Calculated properties

r2SCAN+rVV10 gives MgInSb in Pnma an elastic constant C11 of 54.4 GPa, an elastic constant C12 of 23.3 GPa, an elastic constant C13 of 30.2 GPa, an elastic constant C22 of 57.3 GPa, an elastic constant C23 of 25.7 GPa and an elastic constant C33 of 57.4 GPa.
r2SCAN meta-GGA predicts that Re6P13 in R-3 has a ΔE_f of -0.44 eV atom⁻¹.
r2SCAN meta-GGA gives ordered Hf0.5Ti0.5P in P6_3mc a density of states at the Fermi level of 0.34 per eV per atom.
r2SCAN+U predicts that CaCr2P4O14 in P1 has an elastic constant C24 of -4.8 GPa, an elastic constant C25 of 8.3 GPa, an elastic constant C26 of 30.9 GPa, an elastic constant C34 of -16.8 GPa, an elastic constant C35 of 1.7 GPa and an elastic constant C36 of 4.3 GPa.
r2SCAN meta-GGA predicts that SnTa3 in P4/mmm has an interband ε_2 averaged over 800–2500 nm of 35.
r2SCAN meta-GGA predicts that Ir4RaS8 in C2/m has an E(VB) − E(VB−1) of 0.18 eV.
r2SCAN meta-GGA gives PtNiY2 in Amm2 a V/N of 21.2 A^3/atom.
r2SCAN meta-GGA gives Ru6CrTi5 in Immm a density of states at the Fermi level of 0.35 per eV per atom.
HSE06 hybrid DFT predicts that Li3N2H16B3 in P2_1 has a computed VBM–CBM gap of 7.57 eV.
r2SCAN+rVV10 gives RuBrF3 in Cmmm a pressure coefficient of the band gap dE_g/dP of -55.8 meV/GPa, a computed volume deformation potential of the band gap a_V of 0.91 eV, a computed volume deformation potential of the minimum direct band gap of 0.60 eV, a d(log moment)/d(log volume) of 0.18 and a K of 16.3 GPa.
r2SCAN+U gives V2PaSr3O9 in P1 an effective mass of electrons at an angle of 19° to [1−10] of 5.6 m_0, an electron effective mass along [11−1] of 24 m_0 and an effective mass of electrons at an angle of 24° to [101] of 26 m_0.
r2SCAN shifted to the HSE06 gap gives TiZnY2O6 in R3 a n(E ⊥ c) at 589 nm of 2.12 and a n (E ∥ c, λ = 589 nm) of 2.05.
r2SCAN meta-GGA predicts that VTbB4 in Pbam has an imaginary dielectric function ε_2 (interband only) at 0.5 eV of 38, an imaginary dielectric function ε_2 (interband only) at 0.75 eV of 29, an imaginary dielectric function ε_2 (interband only) at 1 eV of 28, an imaginary dielectric function ε_2 (interband only) at 1.25 eV of 25, an imaginary dielectric function ε_2 (interband only) at 1.5 eV of 20 and an imaginary dielectric function ε_2 (interband only) at 2 eV of 17.
r2SCAN+U predicts that MoRa2F8 in C2/m has a spin splitting between the valence band edges of 1.71 eV and an absolute difference between majority- and minority-spin CBM energies of 1.13 eV.
r2SCAN meta-GGA gives LaNi3Sn2 in P-62m an ε_1 at 633 nm of -1.9 and an absorptive part ε_2 of the complex permittivity for 633 nm light of 16.
r2SCAN meta-GGA gives Sn2AgLiS4 in Fmm2 a density of states at the Fermi energy including spin-orbit interaction of 0.11 per eV per atom.